Calculated properties

Crystal & System & Theory & Remark & Result \\
\hline
tetragonal MoSi2(110) ∥ α-quartz SiO2(0001) (O-terminated) coincidence interface with S on an Mo site & A = 1.59 nm² per solute, coincidence lattice of 9:7 surface meshes, azimuthal rotation 19°, SiO2 strained by 4.4% and 4% & r2SCAN & not checked against measurements; an idealized interface, with no sites tried inside the SiO2; the partner has distorted; the conductor would break within itself first; the fracture surfaces are metastable; the bare oxygen-rich face may have a lower form & free-surface segregation energy from a substitutional site in bulk MoSi2 (negative if bound) (solute on the MoSi2 fracture surface) -7.65 eV \\
S in place of Si at the CSL interface of tetragonal MoSi2(110) with body-centered cubic Ta(110) & Γ = 1/1.06 atoms/nm², 3:7 interface supercell, twisted by 24.7°, Ta lattice strained 1.4% and -3.1% & r2SCAN & not checked against measurements; an idealized interface, with no sites tried inside the Ta; the conductor would break within itself first & free-surface segregation energy from a substitutional site in bulk MoSi2 (negative if bound) (solute on the Ta fracture surface) -4.23 eV \\
B substituting for Si at the coincidence interface of tetragonal MoSi2(110) with TiN(001) & one solute atom per 1.06 nm², matched at 6:12 surface cells, rotated by 1.7°, TiN strained by 2.7% and -3.8% & r2SCAN & not checked against measurements; an idealized interface, with no sites tried inside the TiN & free-surface segregation energy from a substitutional site in bulk MoSi2 (negative if bound) (solute on the MoSi2 fracture surface) -0.38 eV \\
substitutional B on Si sites at the MoSi2(110)/TaN(0001) interface (tetragonal MoSi2, N-terminated WC-type TaN) & A = 0.71 nm² per solute, coincidence lattice of 4:9 surface meshes, azimuthal rotation 0.1°, TaN strained by 2.8% and 2.5% & r2SCAN & not checked against measurements; an idealized interface, with no sites tried inside the TaN; the host has moments that may be an artifact; the fracture surfaces are metastable & free-surface segregation energy from a substitutional site in bulk MoSi2 (negative if bound) (solute on the TaN fracture surface) -1.30 eV \\